Calculated properties

compound  system  functional  remark  energy of the transition state with respect to the separated reactants [eV]  activation energy from the adsorbed state [eV]  shift of the transition-state energy by the inhibitor, inhibited less uninhibited surface, each at its best site [eV]  reaction energy from the separated reactants to the adsorbed products [eV]
bare W(110)  reaction Hf(OtBu)4 → C16H35HfO4* + H* (by C-H scission; Hf(OtBu)4 = tetrakis(tert-butoxo)hafnium) at a full inhibitor layer of butanethiol (bound by BuSH → C4H9S* + ½ H2; 6.1 per nm²), less one molecule per cell,, 1.48 nm² cell  optB88-vdW//r2SCAN+rVV10  not checked against measurements; the reference layer relaxed to a lower form  1.74  3.08  4.09  0.87